rhombohedral Bi(011̄2) grown on tetragonal Ba₂ZrO₄(001) / r2SCAN+rVV10 (remark: this method failed a lab check: work of separation) / ideal work of separation (W_sep) 0.46 J/m^2